{"formula": "orthorhombic RbLiThS3", "sg": "Cmcm, #63", "xc": "r²SCAN+rVV10", "hole effective mass along a [m₀]": 1.1, "b-axis hole mass m_h,b [m₀]": 2.8, "m*_h,∥c [m₀]": 4.5}
{"formula": "monoclinic C5H6N4O3", "sg": "P21/c, #14", "xc": "r²SCAN+rVV10", "m*_h,∥c [m₀]": 1.8}
{"formula": "trigonal CsRbHfCl6", "sg": "P-31c, #163", "xc": "r²SCAN+rVV10", "basal-plane hole effective mass [m₀]": 10, "m*_h,∥c [m₀]": 2.8}
{"formula": "monoclinic Ra2Cu2NpSe5", "sg": "C2/m, #12", "xc": "r²SCAN+rVV10", "b-axis hole mass m_h,b [m₀]": 0.55, "hole effective mass at 3 degrees from the crystallographic a direction [m₀]": 1.6, "hole eff. mass (3° from ab-plane normal) [m₀]": 6.5}